Si(111), with one H on each top Si atom, etch step (*Si)GeI3 + I(g) → *Si• + GeI4(g) (I• breaking the last Ge-Si back bond, from the Ge side), 1.15 nm² cell by r2SCAN+rVV10 (remark: without the halogen atom's spin-orbit coupling) => ΔZPE of reaction (separated reactants → separated products) 0.00 eV